r2SCAN run on beta-Ga2O3 (C2/m) containing 3.2×10²¹ vanadium atoms per cubic centimeter in place of 8.33% of its gallium atoms, q = 0 dopants repeated periodically, site bonded to 6 O, r2SCAN lattice constants of the undoped host, Cₛ site symmetry (remark: not checked against measurements) finished: mean nearest-neighbour distance of vanadium = 2.020 Å, smallest interatomic separation between V and its nearest neighbors (NN) = 1.940 Å, maximum nearest-neighbour distance of V = 2.090 Å, magnitude of the V off-centring from the lattice site = 0.02 Å, net magnetisation per impurity atom = 2 μ_B, average first-nearest-neighbor (1NN) distance at the host site prior to substitution = 1.998 Å